Simulation summary

crystal; symmetry; system; method; QTAIM atomic charge q(Os) [e]; atomic magnetic moment of osmium [μB]; Ω_rel [Å³]; minimum Os-Si distance [Å]; minimum Os-Rh distance [Å]
RhSi; Pnma; added Os atom, having taken the site of one Rh, which it pushed off; r2SCAN; -1.09; 0; 20.5; 2.40; 2.62